DFT results

r2SCAN predicts that Si on C's site near the interface of nitrided SiO2 on the polar faces of 4H-SiC (3.8 Å into the 4H-SiC from interface 1, the Si face, (0001), of 4H-SiC against nitrided SiO2, at a site bonded to 4 Si) (remark: one site in one model; shallow levels aren't counted) has an equilibrium defect charge at E_F − E_V = 0, referenced to the 4H-SiC valence band of 1 e and a defect charge state with the Fermi level at the conduction band edge of 4H-SiC of 0.00 e.